Calculated properties

amorphous Al2SiO5, reaction Al-O + HCl → Al-Cl + H-O of one molecule with one Al-O bond, at one 1.7 Å bond picked for a low transition state and for a low product, with the attacked Al bonded to 4 O, and the leaving O to 2 Al at an angle of 126° to the bond, before the molecule comes by r2SCAN+rVV10 (remark: a learned potential made the glass) → Bader effective charge of the Al being attacked 2.48 e, partial charge (Bader) on the leaving O -1.62 e